First-principles data

Pb-alloyed RP Sr5Ti4O13 (1 Sr → Pb per 2 f.u.), zero-stress geometry, space group P1, axes taken from the ideal Ruddlesden-Popper cell, a ≤ b by PBEsol on r2SCAN+rVV10 geometries (remark: not checked against measurements) => average a-axis dynamical effective charge of strontium 2.51 e, mean strontium dynamical effective charge along the b axis 2.52 e, average c-axis Born charge of strontium 2.61 e, average a-axis dynamical effective charge of lead 3.33 e, mean lead dynamical effective charge along the b axis 3.27 e, average c-axis Born charge of lead 4.14 e